DFT results

Calculations on the gas-phase dissociation Ni(MeCp)(OH) → Ni(MeCp) + OH with PBE0-D3(BJ)//ωB97X-D3(BJ) (remark: not checked against measurements) yield a bond dissociation energy at 0 K of 4.10 eV. With PBE0-D3(BJ)//ωB97X-D3(BJ), we obtain for the HfCl(OH)2 + Cl channel of gas-phase HfCl2(OH)2 dissociation (remark: not checked against measurements) a bond dissociation energy at 0 K of 5.26 eV. Calculations on the gas-phase dissociation Mo(NtBu)(NMe2) → Mo(NtBu) + NMe2 with B2GP-PLYP-D3(BJ)//ωB97X-D3(BJ) (remark: not checked against measurements; a ground state's spin is unsure; spin-contaminated) yield a bond dissociation energy at 0 K of 3.67 eV. With ωB97M-V//ωB97X-D3(BJ), we obtain for the gas-phase dissociation NEt3 → NEt2 + C2H5 (parent molecule: triethylamine) (remark: not checked against measurements) a bond dissociation energy at 0 K of 3.13 eV. With ωB97M-V//ωB97X-D3(BJ), we obtain for the gas-phase dissociation SiH3(NSi2H6) → SiH3 + NSi2H6 (remark: not checked against measurements) a bond dissociation energy at 0 K of 4.68 eV. Calculations on the SiCl2I + H channel of gas-phase SiHCl2I dissociation with CCSD(T)//ωB97X-D3(BJ) (remark: not checked against measurements) yield a bond dissociation energy at 0 K of 3.79 eV. Calculations on the gas-phase dissociation RuCl(CO) → Ru(CO) + Cl with CCSD(T)//ωB97X-D3(BJ) (remark: not checked against measurements; a ground state's spin is unsure) yield a bond dissociation energy at 0 K of 3.63 eV. With PBE0-D3(BJ)//ωB97X-D3(BJ), we obtain for the gas-phase dissociation nPrOH → nPr + OH (parent molecule: 1-propanol) (remark: not checked against measurements) a bond dissociation energy at 0 K of 3.85 eV. Calculations on the gas-phase dissociation CH2NHMe → CH2=NH + CH3 (parent molecule: methylaminomethyl radical) with ωB97M-V//ωB97X-D3(BJ) (remark: not checked against measurements) yield a bond dissociation energy at 0 K of 0.89 eV. With B2GP-PLYP-D3(BJ)//ωB97X-D3(BJ), we obtain for the gas-phase dissociation SiCl(OMe) → SiCl + OCH3 (remark: not checked against measurements) a bond dissociation energy at 0 K of 4.80 eV. With B2GP-PLYP-D3(BJ)//ωB97X-D3(BJ), we obtain for the gas-phase dissociation RuF(CO) → Ru(CO) + F (remark: not checked against measurements) a bond dissociation energy at 0 K of 4.21 eV. Calculations on the gas-phase dissociation acac → CH3C(O)CHCO + CH3 (parent molecule: the neutral radical of the acetylacetonato ligand) with PBE0-D3(BJ)//ωB97X-D3(BJ) (remark: not checked against measurements) yield a bond dissociation energy at 0 K of 1.29 eV. Calculations on the Co(CO)(PF3) + NO dissociation channel of the isolated Co(CO)(NO)(PF3) molecule with PBE0-D3(BJ)//ωB97X-D3(BJ) (remark: not checked against measurements; the double hybrid and the other functionals disagree) yield a bond dissociation energy at 0 K of 2.01 eV. Calculations on the gas-phase dissociation MoCl5(NMe3) → MoCl5 + NMe3 with PBE0-D3(BJ)//ωB97X-D3(BJ) (remark: not checked against measurements) yield a bond dissociation energy at 0 K of 0.86 eV. With B2GP-PLYP-D3(BJ)//ωB97X-D3(BJ), we obtain for the Zn(OH) + F channel of gas-phase ZnF(OH) dissociation (remark: not checked against measurements) a bond dissociation energy at 0 K of 5.22 eV. With r²SCAN-D4//ωB97X-D3(BJ), we obtain for the gas-phase dissociation dmae → (CH3)2NCH2CHO + H (parent molecule: 2-dimethylaminoethoxyl radical) (remark: not checked against measurements) a bond dissociation energy at 0 K of 1.12 eV.